Sn2(SO4)F2 in C2/c; r²SCAN+rVV10; total (electronic + ionic) dielectric constant: 17.4
Cs2K8U5O20 in I4/m; r²SCAN+rVV10; total (electronic + ionic) dielectric constant: 11.8
Li4Ba3SrF12 in Im-3m; r²SCAN; total (electronic + ionic) dielectric constant: 15.9
KLu2F7 in Cmmm; r²SCAN; total (electronic + ionic) dielectric constant: 11.0
LiBaBr3 in Ama2; r²SCAN+rVV10; total (electronic + ionic) dielectric constant: 8.7
Ca2SnGeTe4 in Cm; r²SCAN; total (electronic + ionic) dielectric constant: 33.0
RbVMoO6 in Cc; r²SCAN; total (electronic + ionic) dielectric constant: 31.9
Sr(N3)2 in I4/mmm; r²SCAN; total (electronic + ionic) dielectric constant: 6.4 [expt.: Sr(N3)2 (Fddd): static permittivity = 8.3]
Ho2ZnTiO6 in P21/m; r²SCAN; total (electronic + ionic) dielectric constant: 36.5
Na2SiO3 in Cmc21; r²SCAN+rVV10; total (electronic + ionic) dielectric constant: 5.0
AgGa2O4H in R-3m; r²SCAN+rVV10; total (electronic + ionic) dielectric constant: 14.8
beta-FeP4; r²SCAN; total (electronic + ionic) dielectric constant: 22.0